| Crystal | Space group | System | Theory | Remark | Result |
|---|---|---|---|---|---|
| Cu4BaAs2 | R-3m, No. 166 | geometry optimized at the r²SCAN level | r2SCAN + Boltzmann transport with a constant mean free path | not checked against measurements | three-axis average of the transverse orbital MR at a field-mean free path product of 100 T nm 1.2 %; three-axis average of the transverse orbital MR at a field-mean free path product of 1000 T nm 42 %; ordinary (orbital) longitudinal magnetoresistance averaged over three axes at a field–mean-free-path product of 100 T nm 0.45 %; ordinary (orbital) longitudinal magnetoresistance averaged over three axes at a field–mean-free-path product of 1000 T nm 13 % |
| ligand substitution [Fe(H2O)6]³⁺ + C4H4O4²⁻ → [Fe(C4H5O4)(OH)(H2O)4]⁺ + H2O in water | - | ligand, in any protonation state: succinate | ωB97M-V/SMD//B3LYP-D4 with no outer waters | this method missed its lab check; the method's mean absolute error on like measurements is 8.1 log units | binding constant expressed as log10 K at 25 °C 27.3; standard free energy of reaction (ΔG°_r, 25 °C) -155.6 kJ mol⁻¹ |
| TiN (100), bare | - | reaction C2H3O2* → CH3* + CO2 at a full inhibitor layer of acetic acid (bound by AcOH → C2H3O2* + ½ H2; 5.6 per nm²), in-plane cell area 1.78 nm² | RPBE//r2SCAN+rVV10 | r2SCAN+rVV10 missed its lab check on layers' densities and losses; a higher saddle may lie on the way | ΔE‡ 2.62 eV |
| Ru(PhEt)(chd) adsorbed on Ru(0001) precovered with 3.8 NH per nm² | - | 1.59 nm² cell, PhEt: ethylbenzene, chd: 1,3-cyclohexadiene | rev-vdW-DF2 | - | sum of net atomic Bader charges over the adsorbate -0.19 e; ΔWF on adsorption -0.63 eV; highest harmonic wavenumber of the adsorbate 3105 1/cm |
| W_Te defect in a free-standing 2H-WTe2 monolayer | - | - | HSE06 | - | lowest-energy charge state for a mid-gap Fermi level 0.00 e; highest accessible stable charge state q 1 e; minimum stable charge state -1 e |
| SiO2 (amorphous, Si:OH = 6:1, model formula Si36O75H6) | - | one triplet O2 molecule, diffusion bottleneck in a single cell, Si11O11 ring, centred 1.69 Å from the closest atom of the pristine glass, closest O···O contact 2.45 Å | r2SCAN+rVV10 | not checked against measurements; the glass is a bond-switching model; the search can miss sites where the gas takes an electron or reacts | Ea for permeation (highest transition state on the easiest route through the glass vs. the free gas) 0.78 eV; diffusion barrier (highest point on the lowest-barrier path through the glass, relative to the lowest-energy site) 1.09 eV; permeation-barrier zero-point correction ΔE_ZPE 0.05 eV |
| HF attack on a SiH2(GeH3)-GeH3 cluster representing SiGe with Si–Ge bond rupture in aqueous medium | - | microsolvated by 3 extra waters, 1 mol/L etchant, associative route | DLPNO-CCSD(T)/CBS//B3LYP-D4 plus ωB97M-V/SMD solvation | this method missed its lab check; in ωB97M-V/SMD it lies below a neighboring minimum, so is no barrier from that side | G_rel of the 1st TS (Si–F formation with 2-fold H transfer, 25 °C, separated reactants as reference) 87.5 kJ mol⁻¹; Gibbs energy ΔG of transition state 3 (hydrogen transfer step) with respect to infinitely separated reactants at 25 °C 93.8 kJ mol⁻¹ |
| acetylacetone dissociation (Hacac* → acac* + H*) on Ir(111) | - | Hacac: acetylacetone (enol), acac: acetylacetonate | harmonic transition-state theory on RPBE//rev-vdW-DF2 | - | log10(k_rev/s⁻¹) at 300 °C, per site at unit coverages 7.2; log10 of the reactive sticking coefficient at 300 °C -12.7 |
| zinc-blende InP | F-43m | vacancy of In next to a vacancy of P, charge -1, spin 1/2, about C3v symmetry, nucleus: P with 4 In at 2.53 to 2.58 Å, 2.53 Å from the atom with the most spin, mean of 3 alike | HSE06 | this charge is never the stable one; the isotropic part lacks core polarization | ³¹P HFC Axx (principal value of smallest magnitude) 21.8 MHz; ³¹P principal hyperfine coupling constant (intermediate in magnitude) 23.1 MHz; largest-magnitude principal value of the ³¹P hyperfine tensor 52.6 MHz |
| two-atom system of uncharged Al and Ca in free space | - | lowest electronic state found, classical scattering, repulsive part of the potential, vs. center-of-mass energy | scalar-relativistic r2SCAN | not checked against measurements | momentum transfer cross-section σmt at a collision energy of 100 eV 3.34 Å²; momentum transfer cross-section σmt at a collision energy of 300 eV 1.75 Å²; momentum transfer cross-section σmt at a collision energy of 1000 eV 0.756 Å²; momentum transfer cross-section σmt at a collision energy of 3000 eV 0.325 Å² |
| gaseous PF2Br⁻ | - | doublet, anion of: bromodifluorophosphine | ωB97X-D3(BJ) | - | zero point energy (ZPE) 0.135 eV |
| chlorine interstitial defect in amorphous In-Ga-Zn oxide of metal composition In:Ga:Zn = 10:1:1 | - | vs. ½Cl2, Fermi level set to the CB edge, relaxed site structure for q = -1: twofold-coordinated chloride, r(Cl–In) = 2.49 Å and 2.54 Å | HSE06 | a learned potential made the glass; not checked against measurements; one site in one model | E_f (q = -1) -0.67 eV |
| bare (010) face of alpha-phase MoO3 | - | ligand transfer O* + SiF4 → O-SiF3* + F*, which hands F to a top Mo atom (originally bonded to 6 O), 1.29 nm² slab cell | transition-state theory on r2SCAN+rVV10 | not checked against measurements; a lower path may exist; the slab may be too thin | log10 of the pseudo-first-order rate constant in s⁻¹ per free site, from the gas at 1 Torr and 150 °C -10.6; log10 of the pseudo-first-order rate constant in s⁻¹ per free site, from the gas at 1 Torr and 250 °C -8.4; log10 of the pseudo-first-order rate constant in s⁻¹ per free site, from the gas at 1 Torr and 350 °C -6.9; common logarithm of the elementary-step rate constant in s⁻¹ at 150 °C, referenced to the adsorbed state -3.4; common logarithm of the elementary-step rate constant in s⁻¹ at 250 °C, referenced to the adsorbed state -0.7; common logarithm of the elementary-step rate constant in s⁻¹ at 350 °C, referenced to the adsorbed state 1.2 |
| clean AlN(10-10) | - | band of the rock of NH2 bonded to Al and N (mixed with the twist of NH2 bonded to Al and N; one mode per cell) at the reacting site after the step N2H4(g) → N2H3* + H* (at two bonded surface atoms (bare Al and bare N)), 1.2 nm² per periodic cell | PBEsol | the product may have lower forms | harmonic vibrational frequency 749 1/cm |
| PdLi | P-6m2, No. 187 | geometry optimized at the r²SCAN level | HSE06 + Boltzmann transport with a constant relaxation time | the same calculation in r2SCAN missed its lab check on Hall coefficients for a constant mean free path; so anisotropic that a polycrystal's value can lie far from the mean | ordinary Hall coefficient R0 at 295 K in a weak field parallel to a (negative for electron-like carriers) -1.30 ×10⁻¹⁰ m³/C; ordinary Hall coefficient R0 in the low-field limit (T = 295 K, H ∥ c, negative for electrons) -1.64 ×10⁻¹⁰ m³/C; low-field ordinary Hall constant at 295 K, averaged over field directions (positive if hole-like) -1.41 ×10⁻¹⁰ m³/C |
| TiSi2 | Fddd | randomly placed interstitial C atoms, 2.9 per 100 lattice sites | LDA on PBEsol geometries | - | N(EF) 0.31 states/(eV atom) |
| reaction Al(CH3)3* → Al(CH3)2* + CH3* on Al-terminated θ-CuAl2(001) precovered with 1.6 hfac per nm² | - | 1.83 nm² cell, hfac: hexafluoroacetylacetonate | harmonic transition-state theory on r2SCAN+rVV10//rev-vdW-DF2 | the same calculation in rev-vdW-DF2 missed its lab check on clean surfaces' barriers; the barrier may be far too high, as the path may not begin at the reactant's lowest pose; the surface itself rearranges; the layer rearranges into a higher form than its reference, and a lower one may exist; may be too fast, as any rise to the separated fragments isn't counted | log10 of the reactive sticking coefficient at 300 °C, neglecting site blocking by the layer 0.0 |
| elementary step SiH2F2* → SiHF2* + H* on the Si-terminated (011) surface of IrSi (axes b < a < c) | - | - | optB88-vdW//rev-vdW-DF2 | not checked against measurements | ΔEr (each adsorbed species calculated separately) -1.35 eV |
| hydroxylated hexagonal La2O3(0001), with 10.0 OH per nm² | - | C atom (in C2H5S; bonded to 3 H and C) of the adsorbed product of the step OH* + EtSH → SEt* + H2O, coverage 0.83 per nm² | PBEsol ΔSCF on r2SCAN+rVV10 geometries | its lab check passed, but had no case like this; one of several forms of this termination; the surface is metastable, as it has a lower form; the product may have lower forms; a little less sure, as it converged slowly | C 1s BE (vs. E_vac of the adsorbate-free surface, one-point calibration to experiment) 289.22 eV |
| β-Si3N4(0001) with surface group densities of 6.0 nm⁻² for OH and 6.0 nm⁻² for NH | - | etch step (*N)SiF3 + HCl(g) → *NH + SiClF3(g) (HCl breaking the last Si-N back bond; once the site has reacted with 2 HF), A_cell = 1.50 nm² | HSE06-D3(BJ)//r2SCAN+rVV10 | r2SCAN+rVV10 missed its lab check on barriers; the reference surface relaxed to a lower form; the surface is metastable, as it has a lower form | Ea (from the adsorbed state) 1.09 eV; transition-state energy relative to the separated reactants 0.65 eV; reverse barrier height measured from the adsorbed product state 1.17 eV |
| the gas-phase dissociative ionization e⁻ + RhMe(CO)3 → RhMe(CO)2⁺ + CO + 2 e⁻ | - | - | r2SCAN-D4//ωB97X-D3(BJ) | not checked against measurements | thermochemical threshold Eth(0 K) 9.68 eV |
| a-InZnO (In:Zn = 1:3) | - | Zn atom (neighbours O at 1.91, 1.93, 1.95 and 1.97 Å; nearest metal Zn at 2.78 Å; 2.51 Å from the defect) at interstitial H (charge +1; as a hydroxyl; nearest metals Zn at 2.4 Å, Zn at 2.5 Å, Zn at 2.5 Å, Zn at 2.5 Å and In at 2.6 Å) | r2SCAN | not checked against measurements; a learned potential made the glass; without the cell's charged background, about 0.2 eV higher per unit of positive charge; with the core hole its sign may differ | initial-state Zn 1s core-level binding energy shift relative to the Zn average in the defect-free film 0.23 eV; Zn 1s BE shift (initial state only, same atom, defective minus pristine) 0.14 eV |
| two-atom system of uncharged He and Ag in free space | - | b = 0 trajectory on the lowest electronic state found, as a function of relative translational energy | scalar-relativistic MP2 | not checked against measurements | distance of closest approach at 1 eV 1.752 angstrom; distance of closest approach at 3 eV 1.413 angstrom; distance of closest approach at 10 eV 1.122 angstrom; distance of closest approach at 30 eV 0.881 angstrom; distance of closest approach at 100 eV 0.632 angstrom; distance of closest approach at 300 eV 0.4437 angstrom |
| MoOI2 adspecies on the Si termination of Mo3Si(110) | - | - | optB88-vdW//rev-vdW-DF2 | the same calculation in rev-vdW-DF2 missed its lab check | adsorption energy, with more negative values meaning stronger binding -4.61 eV; formation energy (reference phases: Mo(s), HI(g), H2O(g), H2(g)) -3.96 eV |